DFT results

Calculations on tetragonal Pd3Ge (211) in I4/mcm, #140 with r2SCAN+rVV10 yield a surface energy of 1.77 J/m2. With the Boltzmann equation for a metal (on r2SCAN's electron-phonon coupling, with PBEsol's spin-orbit correction), we obtain for rhombohedral InSnO2 in R-3m, #166 a conduction-electron mean free path at 300 K calculated with r2SCAN plus any correction for spin-orbit interaction of 17.1 nm, a r2SCAN electron-phonon resistivity at 300 K, SOC-corrected where applicable of 16.16 μΩ·cm, an electrical resistivity of a square nanowire 8 nm wide at 300 K (r2SCAN, with any SOC correction) of 22.6 μΩ·cm, a Drude momentum relaxation time of electrons at 300 K in r2SCAN, with any spin-orbit coupling correction included of 9.3 fs, a ratio of the resistivity along the least conductive direction to that along the most conductive of 7.74 and an intrinsic (phonon-limited) resistivity along the easy transport direction at 300 K of 11.47 μΩ·cm. Calculations on trigonal Hf2S in P-3m1, #164 with r2SCAN yield a net spin moment of 0.00 μB/atom. With r2SCAN+DMFT at 600 K with a fixed double counting, paramagnetic, with an assumed rate for phonons, we obtain for tau-MnAl in P4/mmm a paramagnetic ρ_DMFT(600 K) of 145 μΩ·cm and a Seebeck coefficient S of the paramagnetic phase at T = 600 K from DMFT of 0.0 uV/K. With r2SCAN+rVV10, from the optical spectrum, we obtain for orthorhombic Hf3ZnN in Cmcm, #63 an intraband plasma energy ħω_p of 3.91 eV. With rev-vdW-DF2, we obtain for tetragonal MgHfN2 in I4_1/amd, #141 a mass density of 8.56 g cm⁻³ and a decomposition energy (negative if stable) of -124 meV/atom. Calculations on NiAs-type ScTe (10-12) in P6_3/mmc, #194 with r2SCAN+rVV10 yield an E_vac − E_F of 3.22 eV. Calculations on orthorhombic ScNbO4 in Cmcm, #63 (element: O) with r2SCAN, with a core hole yield a mean O 1s BE (with core hole) of 528.03 eV and a span of 1s XPS binding energies over all oxygen sites of 0.53 eV. With Ziman's formula (on r2SCAN's electron-phonon coupling, with PBEsol's spin-orbit correction), we obtain for trigonal Hf2NbC3 in P-3m1, #164 a r2SCAN phonon-limited temperature coefficient of resistivity α at 300 K with any correction for spin-orbit coupling of 0.447 % per K. Calculations on ScCrOSe2 in Pnma with r2SCAN yield an average volume per atom of 17.4 Å^3/atom. Calculations on β-GaS in P63/mmc with the Bethe-Salpeter equation for an X-ray absorption spectrum (on r2SCAN's bands) yield a X-ray absorption cross section at the first maximum of the sulfur K edge from the Bethe–Salpeter equation of 0.37 Mb. With r2SCAN+rVV10, we obtain for the (001) facet of tetragonal NbO(AsO4) in P4/n, #85 an E_vac − E_VBM of 9.34 eV. Calculations on orthorhombic TlSrCl3 in Pnma, #62 with r2SCAN+rVV10 yield a net spin moment of 0.00 μB/atom. Calculations on Sc3TaCo4 in P4/mmm with r2SCAN yield a shear modulus of 75 GPa and a modulus of elasticity of 188 GPa. Calculations on Fe2Ga3 in P-3m1 with r2SCAN yield an average volume per atom of 14.7 Å^3/atom. Experimentally, GdVO4 (I41/amd) has a thermal conductivity of 12.3 W/(m K) (zircon, single crystal, along c, 300 K, undoped). With Boltzmann equation in PET-OMat, on a structure that the potential relaxed and DFT didn't, we obtain for zircon-type GdVO4 (temperature: 300) (remark: without scattering by spins) a lattice thermal conductivity along the b axis at 300 K from the Boltzmann transport equation with a machine-learning potential of 5.30 W/mK and a phonon thermal conductivity along the c axis at 300 K from the BTE with an ML potential of 8.22 W/mK.